Simulation summary

| crystal | symmetry | system | method | tensile surface stress averaged over directions [N/m] |
|---|---|---|---|---|
| PtPb₃Bi(100) surface | P4₂/mnm | terminated by Pb over Bi and Pb | r2SCAN+rVV10 | 0.8 |